Crystal, System, Method, Remark, Surface density of contacts between the film's Sc and the electrode's Ti [per nm²], Smallest interatomic separation between film-side Sc and electrode-side Ti [Å], Average length of interfacial contacts between Sc atoms of the film and Ti atoms of the electrode [Å]
wurtzite-phase Al₀.₆₇Sc₀.₃₃N (0001) layer between two grounded Ti-terminated TiN (111) contacts, "8 cation planes thick, ordered alloy with zigzag chains of the rarer cation, at +1% biaxial strain, rock-salt TiN strained to fit the film, abrupt single-domain model, at the interface that the polarization points away from", r2SCAN+rVV10, not checked against measurements, 14.2, 2.68, 3.18